Simulation summary

When Ta₂Mn₃Si [R3̄m] is calculated with HSE06 (remark: doubtful), the elastic constant C44 is 110.7 GPa, the Poisson's ratio (Hill average) is 0.190, the longitudinal speed of sound in a polycrystal is 5.365 km/s, the transverse speed of sound in a polycrystal is 3.320 km/s and the elastic Debye temperature is 440.2 K. When ZrAuZn₂ [F4̄3m] is calculated with PBEsol, the elastic constant C44 is 46.49 GPa, the Drude plasma energy (mean over directions) is 5.105 eV, the resistivity times mean free path, ρλ (mean over directions) is 13.37 10⁻¹⁶ Ω m², the Poisson's ratio (Hill average) is 0.407, the longitudinal speed of sound in a polycrystal is 3.996 km/s and the transverse speed of sound in a polycrystal is 1.581 km/s.